DFT results

Q: What does RPBE on r²SCAN geometries give for P on W's site at the top of the slip by 1/2[11-1] on (112) in W (Im-3m) (remark: not checked against measurements)?
A: The E$_{seg}$ at the site nearest the fault plane, negative for binding is -1.659 eV.

Task: estimate the HSE06 on r²SCAN geometries result for He interstitial at the (111) coherent twin boundary in zinc telluride (F$\bar{4}$3m, No. 216) (rotational twin, charge state 0) (remark: not checked against measurements).
Answer: E$_{seg}$ at the most favorable fault site, negative for attraction to the fault -0.099 eV

Task: estimate the r2SCAN result for antimony on a nitrogen site at an I1-type (0001) stacking fault in indium mononitride (P6$_3$mc, No. 186) (q = 0) (remark: not checked against measurements).
Answer: E$_{seg}$ at the site nearest the fault plane, negative for binding -0.112 eV and Δγ per 1% of sites (dilute random solution estimate) -1.2 mJ/m²

Q: What does r2SCAN give for Ag_Zn at the PSF on the (11$\bar{2}$0) plane in zinc monoxide (P6$_3$mc, No. 186) (fault vector 1/2[1$\bar{1}$01], defect charge q = -1) (remark: not checked against measurements)?
A: The E$_{seg}$ at the site nearest the fault plane, negative for binding is -0.366 eV.

Task: estimate the RPBE on r²SCAN geometries result for Mo replacing Ti at the peak of the γ-surface path for a 1/2[1$\bar{1}$0] displacement on (110) in titanium(III) nitride (Fm$\bar{3}$m, No. 225) (remark: not checked against measurements).
Answer: E$_{seg}$ at the site nearest the fault plane, negative for binding -0.349 eV

Q: What does PBEsol on rescaled r²SCAN geometries (VASP) give for helium interstitial at an intrinsic-type stacking fault with (111) fault plane in carbon (Fd$\bar{3}$m, No. 227) (q = 0) (remark: not checked against measurements)?
A: The E$_{seg}$ at the most favorable fault site, negative for attraction to the fault is -1.398 eV.

Q: What does RPBE on r²SCAN geometries give for Ag replacing Nb at the peak of the γ-surface path for a 1/2[1$\bar{1}$1] displacement on (110) in columbium (Im$\bar{3}$m, No. 229) (remark: not checked against measurements)?
A: The E$_{seg}$ at the site nearest the fault plane, negative for binding is 0.081 eV and the segregation energy at the lowest-energy site near the fault (negative = bound) is 0.071 eV.

Task: estimate the RPBE on r²SCAN geometries result for As on Si's site at the stacking fault on (0001) in TaSi2 (P6222) (with a shift of 1/6[2-1-10]) (remark: not checked against measurements).
Answer: E$_{seg}$ at the site nearest the fault plane, negative for binding -0.144 eV and segregation energy at the lowest-energy site near the fault (negative = bound) -0.289 eV

Q: What does r²SCAN (VASP) give for germanium on a boron site at a coherent twin boundary (CTB) on (111) in boron monophosphide (F$\bar{4}$3m, No. 216) (rotational twin, charge state +1) (remark: not checked against measurements; uncertain by about 0.005 eV from the potential step across the fault)?
A: The dopant segregation energy at the site closest to the fault plane, taken from the side of the polar fault with the lower dopant energy, negative values meaning segregation is favored is -0.089 eV.

Task: estimate the HSE06 on r²SCAN geometries (VASP) result for Pb substituting for Si at the (0001) stacking fault, (4,1) in Zhdanov notation, in carborundum (P6$_3$mc, No. 186) (4H polytype, Zhdanov symbol read towards the Si-terminated face, charge state q = 0) (remark: not checked against measurements).
Answer: E$_{seg}$ (site nearest the SF plane vs. bulk h site, negative = bound) 0.049 eV and segregation energy at the most stable site near the fault (relative to the bulk hexagonal site, negative if bound) 0.001 eV

Task: estimate the HSE06 on r²SCAN geometries result for interstitial He at the (110) antiphase boundary in aluminium arsenide (F$\bar{4}$3m, No. 216) (with an in-plane translation away from the ideal structure, q = 0) (remark: not checked against measurements).
Answer: E$_{seg}$ at the most favorable fault site, negative for attraction to the fault -0.031 eV

Q: What does r2SCAN give for sodium on a zinc site at a coherent twin boundary (CTB) on (111) in zinc monoselenide (F$\bar{4}$3m, No. 216) (rotational twin, charge state -1) (remark: not checked against measurements)?
A: The dopant segregation energy at the site closest to the fault plane, taken from the side of the polar fault with the lower dopant energy, negative values meaning segregation is favored is -0.022 eV.